Computed values

PBEsol + Boltzmann transport with a constant relaxation time predicts that NbNiP2 in Pnma, no. 62 (after r2SCAN structural relaxation, unit cell with b < a < c) (remark: the same calculation in r2SCAN missed its lab check on Hall coefficients for a constant mean free path) has an ordinary weak-field Hall coefficient at 295 K (negative if electron-like) (field along a) of 13.8 ×10⁻¹⁰ m³/C, an ordinary weak-field Hall coefficient at 295 K (negative if electron-like) (field along b) of 2.17 ×10⁻¹⁰ m³/C, an ordinary weak-field Hall coefficient at 295 K (negative if electron-like) (field along c) of 1.74 ×10⁻¹⁰ m³/C and an ordinary weak-field Hall coefficient at 295 K (negative if electron-like) (averaged over directions) of 5.90 ×10⁻¹⁰ m³/C. r2SCAN+rVV10//rev-vdW-DF2 gives the reaction HCl* → Cl* + H* on Si-terminated ZrSi2(021) (axes c < a < b) (remark: not checked against measurements) a reaction energy (each species adsorbed separately) of -2.19 eV.